Calculated properties

tetradymite (Bi2Te2S) in No. 166, N_S, in the growth that favours it most by r²SCAN+rVV10 with HSE06 band edges => formation energy (charge +1, Fermi level at VBM) 4.40 eV, formation energy (charge 0, Fermi level at VBM) 3.70 eV, formation energy (charge -1, Fermi level at VBM) 3.71 eV
indium(III) nitride, Va_N, in equilibrium with the phases into which the crystal would decompose by r²SCAN with HSE06 band edges (remark: further charges may be stable) => E_form (E_F at midgap) 0.27 eV
C16H6O8Pb2 in C2/m, H vacancy, site 8j at 0.09 0.38 0.72, in equilibrium with the phases into which the crystal would decompose by r²SCAN+rVV10 with HSE06 band edges => formation energy (charge +1, Fermi level at VBM) 0.59 eV, formation energy (charge 0, Fermi level at VBM) 2.14 eV, formation energy (charge -1, Fermi level at VBM) 4.61 eV
La8Cu3O16 in No. 1, (0 1 -1) slab, outermost layer La, subsurface O and O, from the bulk band edges by r²SCAN => electron affinity χ 3.10 eV
YAsTe in No. 62, (1 0 2) slab, outermost layer a half layer of As, subsurface As, from the bulk band edges by HSE => ionization potential (IP) 5.20 eV
chalcopyrite copper aluminum telluride, Te_Al by r²SCAN+rVV10 with HSE06 band edges => unpaired electron count at charge +1 0.00, unpaired electron count at charge 0 1, unpaired electron count at charge -1 0.00, unpaired electron count at charge -2 1, unpaired electron count at charge -3 0.00
Cu2HfTe3 in C2/m, interstitial Hf by r²SCAN with HSE06 band edges (remark: further charges may be stable) => unpaired electron count at charge +3 1
Sc2Se3 in Fddd, Mg on Sc's site, site 16g at 0.12 0.12 0.38 by DD-RSH-CAM => transition level ε(-/0) measured from the VBM 0.01 eV, transition level ε(-/0) measured down from the CBM 1.70 eV
Sr2InNbO6 in No. 14, Li_Sr, in the growth that favours it most by r²SCAN with HSE06 band edges => E_form (E_F at midgap) 0.63 eV
BaGa2Se4 in No. 66, Ba_i by r²SCAN+rVV10 with HSE06 band edges (remark: further charges may be stable) => unpaired electron count at charge +2 0.00, unpaired electron count at charge +1 1
calcium metaniobate in No. 12, (0 1 0) slab, outermost layer CaNb2O6, subsurface CaNb2O6, from the bulk band edges by r²SCAN => electron affinity χ 2.95 eV
InGa2N3 in Cmc21, In vacancy by HSE (remark: further charges may be stable) => transition level ε(2-/-) measured from the VBM 1.43 eV, transition level ε(2-/-) measured down from the CBM 0.73 eV, transition level ε(3-/2-) measured from the VBM 1.95 eV, transition level ε(3-/2-) measured down from the CBM 0.21 eV
LaAg2InF8 in No. 10, (1 0 1) slab, outermost layer F, subsurface F and 2 F by r²SCAN => filled surface-state position with respect to the VB maximum 0.43 eV, mean in-plane tensile surface stress 1.7 N/m
zirconium(IV) molybdate in No. 12, H_i by HSE (remark: further charges may be stable) => transition level ε(0/+) measured from the VBM 3.60 eV, transition level ε(0/+) measured down from the CBM 0.83 eV, transition level ε(-/0) measured from the VBM 4.16 eV, transition level ε(-/0) measured down from the CBM 0.27 eV
dicalcium germanate in No. 62, calcium hopping between interstitial positions, ion charge: 2, path: the easiest by HSE06 on a learned potential's paths => migration barrier 0.44 eV
monoclinic zirconium oxide in No. 14, (Ti_Zr + Va_Zr) complex by HSE (remark: some electrons of Ti_Zr–v_Zr(-5) may be the host's own; Ti_Zr–v_Zr(-5) may not be converged; Ti_Zr–v_Zr can rearrange into a lower defect; v_Zr can rearrange into a lower defect) => E_bind (positive if bound) for Fermi level at the conduction band minimum -0.56 eV